Calculated properties

PBEsol+DMFT gives a (101) slab of intermetallic FeCo₂Al₃ (P4/mmm) (thickness t = 8.0 Å) a largest long-lived d-shell local moment in the paramagnetic state of 1.538 Bohr magnetons, a largest instantaneous d-shell magnetic moment of 2.190 Bohr magnetons and a quasiparticle mass enhancement factor m*/mb of 2.703.
r2SCAN+D3(BJ) predicts that a neutral V-on-Nb antisite in NbVGe2Sb2 (P4mm) (24-atom cell) has a density of states within about 0.4 eV of the Fermi energy of 0.283 states/eV per atom.